First-principles data

Compound & Space group & Functional & Remark & Mean atomic volume [Å³/atom] \\
\hline
Ba₂SSeTe₂Ti & Immm & PET-MAD-S 1.6 (machine-learned potential) & - & 30.6 \\
F₆HgZr & P3̄1c & SG4 & doubtful: it relaxed to a cell whose proportions differ from the given one's by over 8% & 18.1 \\